Simulation summary

anatase TiO2 with 4 Sb for Ti and 1 Ti vacancy in 12 formula units, lowest arrangement found, stress-free, space group P1, the ideal anatase cell's axes a ≤ b | PBEsol on r2SCAN+rVV10 geometries (remark: not checked against measurements) | site-averaged aa component of the Ti Born effective charge tensor 5.53 e | bb component of the Born effective charge tensor averaged over Ti sites 5.45 e | average dynamical effective charge of titanium in the c direction 5.02 e | site-averaged aa component of the Sb Born effective charge tensor 5.27 e | bb component of the Born effective charge tensor averaged over Sb sites 5.50 e | average dynamical effective charge of antimony in the c direction 4.98 e